Computed values

crystal & space group & system & method & remark & result \\
\hline
gas-phase ion-pair formation e⁻ + MeN=CH2 → CH3NCH⁺ + H⁻ + e⁻ & - & parent molecule: N-methylmethanimine & r2SCAN-D4//ωB97X-D3(BJ) & not checked against measurements & thermochemical threshold E$_{th}$(0 K) 9.72 eV \\
Si2Cl6 adsorbed on bare Cu(111) & - & coverage 1.14 per nm², intact & r2SCAN+rVV10 & at best metastable, as a reacted form is lower in r2SCAN+rVV10 & shortest nonbonded distance from Cl of the adsorbed species to Cu of the substrate surface 3.11 Å; largest change in Si–Si bond distance upon adsorption 0.035 Å; maximum adsorption-induced Si–Cl bond length change 0.008 Å \\
unsupported (010) thin film of brookite-phase TiO$_{2}$ with 8 cation layers & - & indexed on a 9.2 × 5.4 × 5.1 Å cell, bare & one-shot HSE06 on r2SCAN+rVV10 orbitals and geometries & not checked against measurements & surface energy (mean of both faces) 0.9 J/m^2 \\
w-GaN:In with In at 33.3% of cation sites & - & (0001) film at 0% biaxial strain, one quasi-random Ga32In16N48 cell & r2SCAN+rVV10 & - & average QTAIM atomic charge of Ga 1.66 e; average QTAIM atomic charge of In 1.56 e; average QTAIM atomic charge of N -1.63 e \\
non-crystalline Al$_{2}$O$_{3}$ with 7.2 surface OH groups per square nanometer & - & reaction O-H* + Ru(EtCp)2 → O-Ru(EtCp)* + EtCpH (Ru(EtCp)2 = bis(ethylcyclopentadienyl)ruthenium) at a full inhibitor layer of (dimethylamino)trimethylsilane (bound by SiMe3(NMe2) + H* → SiC3H9* + C2H7N; 2.7 per nm²), 1.11 nm² cell & HSE06-D3(BJ)//r2SCAN+rVV10 & not checked against measurements; a higher saddle may lie on the way; from a constrained structure, not a true saddle; one patch of a glass that a learned potential made; the slab has a lower form & transition-state energy relative to the separated reactants 3.03 eV; barrier height measured from the adsorbed state 3.89 eV; ΔE$_{TS}$ = E$_{TS}$(with inhibitor) − E$_{TS}$(without inhibitor), best site on each surface 2.08 eV \\
zinc-blende AlAs & F$\bar{4}$3m & F$_\text{As}$ & r2SCAN with HSE06 band edges & - & zero-phonon line for electron capture in charge state +2 1.18 eV; d$_{FC}$ (electron capture, initial charge state +2) 0.40 eV; average vibrational quantum for electron capture by a centre of charge +2 22 meV; lower-bound estimate of the Huang–Rhys parameter S for electron trapping in charge state +2 18.4; classical barrier for electron capture by multiphonon emission at a center of charge +2 0.38 eV; PL band width W(300 K) for electron capture by the +2 state 0.35 eV \\
amorphous InGaZnO_x (In/Ga/Zn molar ratio 1/2/1) & - & O atom (bonded to 1 In and 2 Ga; to 1 In and 3 Ga without the defect; 3.58 Å from the defect) at interstitial H (charge -1; as a hydroxyl; nearest metals In at 2.6 Å, Ga at 2.6 Å, In at 2.6 Å, Ga at 2.9 Å and Ga at 3.3 Å) & HSE06 on r2SCAN geometries & such values missed their lab check; a learned potential made the glass; metals trap two of the electrons, and in HSE06 such forms are almost never as stable as charge +1; includes a lasting rearrangement of the glass; the sign means little, as η is near 1 & nuclear quadrupole coupling constant C_Q of ¹⁷O -5.07 MHz \\
isolated system of one neutral fluorine atom and one neutral cobalt atom & - & lowest electronic state found, spin-unrestricted & scalar-relativistic Hartree-Fock & unlike r2SCAN's & excess of α over β electrons at an interatomic distance of 0.35 Å 0.00; excess of α over β electrons at an interatomic distance of 1.3 Å 4; excess of α over β electrons at an interatomic distance of 1.4 Å 4; excess of α over β electrons at an interatomic distance of 1.5 Å 4 \\
amorphous indium gallium oxide with an atomic In:Ga ratio of 1:2 & - & O atom (bonded to 3 Ga; 2.57 Å from the defect) at an O vacancy (charge 0; the missing O was bonded to 4 Ga; nearest metals Ga at 1.8 Å, Ga at 2.1 Å, Ga at 2.3 Å, Ga at 2.3 Å and Ga at 3.2 Å) & DFT-r2SCAN & not checked against measurements; a learned potential made the glass; with the core hole its sign may differ & initial-state O 1s core-level shift (CLS) from the mean O binding energy in the defect-free film -0.08 eV; initial-state O 1s core-level shift (CLS) from the same atom's binding energy in the pristine structure 0.56 eV \\
aqueous cleavage of the Hf-N bond of Hf(NH2)3-NHHf(NH2)3 (a cluster model of a nitrogen-rich nitride of Hf) by H3PO4 & - & 3 further explicit waters, etchant at 1 mol/L, a path on which the metal first binds the new group & ωB97M-V/SMD//B3LYP-D4 & this method missed its lab check; another path, with a much lower barrier, may be taken instead; the metal has fewer neighbors than in many solids, so may react far more easily than its film; the metal may hold too few waters; ωB97M-V's barriers on metals are below measured ones; forms with a further bridge, which can be much lower, were left out & effective activation Gibbs energy at 25 °C (maximum rise above the lowest preceding minimum, reactants included) 76.7 kJ/mol; log₁₀(k$_{TST}$/s⁻¹) per bond (25 °C, [etchant] = 1 M) -0.7 \\
Si(100)-(2×1) with H-Si-Si-H surface dimers (one H per dimer atom) & - & reaction SiH3(NSi2H6) → SiH3* + NSi2H6* (opening one of the surface's Si-Si bonds), 1.18 nm² cell, gas at 10 Pa & transition-state theory on HSE06-D3(BJ)//r2SCAN+rVV10 & r2SCAN+rVV10 missed its lab check on sticking probabilities; with estimated vibrations & log10 k$_{fwd}$ (k$_{fwd}$ in s⁻¹, adsorbed reactant) at 250 °C -5.6 \\
HfCp(NMe2)3 adsorbed on Ge(100)-(2×1), with one Cl on each dimer atom & - & coverage 0.78 per nm², reacted: split into HfC9H17N2Cl (with Cl from the surface, unbound) and C2H6N (on Ge), 1 Hf-N bond opened & r2SCAN+rVV10 & not checked against measurements; other products may be lower & reaction energy for chemisorption from the gas, with reaction at the surface (negative = exothermic) -1.46 eV \\
an isolated pair of neutral I and Os atoms & - & lowest electronic state found, relative to the separate atoms & scalar-relativistic PBE0 & not checked against measurements & pair interaction energy at an interatomic distance of 0.9 Å 504.4 eV; pair interaction energy at an interatomic distance of 1 Å 320.8 eV; pair interaction energy at an interatomic distance of 1.1 Å 206.8 eV \\
aqueous scission of the scandium–oxygen bond in ScF$_{2}$(H$_{2}$O)-OSc(OH)$_{2}$(H$_{2}$O) (a molecular model for Sc$_{2}$O$_{3}$) by HF in the presence of H$_{3}$O⁺ & - & 3 further explicit waters, etchant at 1 mol/L, its parts already together, an alternative to the lowest path found, a path on which the metal first binds the new group & ωB97M-V/C-PCM//B3LYP-D4 & this method missed its lab check; the metal has fewer neighbors than in many solids, so may react far more easily than its film; the metal may hold too few waters; ωB97M-V's barriers on metals are below measured ones; forms with a further bridge, which can be much lower, were left out & effective activation Gibbs energy at 25 °C (maximum rise above the lowest preceding minimum, reactants included) 60.9 kJ/mol \\
4H-SiC & - & migration of the Na interstitial, path: the lowest for long-range travel within one plane, charge +1 & DFT-PBEsol & not checked against measurements & minimum eigenvalue of ΔP$_{ij}$ = P$_{ij}$(saddle) − ⟨P$_{ij}$(ground state)⟩, averaged over orientations, P being the elastic dipole tensor (positive for expansion) -4.7 eV; middle principal value of the elastic dipole difference between the transition state and the orientational average of the ground state, positive for expansion -2.2 eV; highest principal value of the activation elastic dipole tensor (saddle point minus orientation-averaged ground state, positive for expansion) 20.5 eV \\
HF on TiN(111) covered by a full layer of F at the positions the next N atoms would take & - & coverage 1.08 per nm², intact & vdW-DF2 & not checked against measurements; an idealized termination & adsorption energy, defined as E(adsorbate/surface) − E(surface) − E(free adsorbate) -0.15 eV \\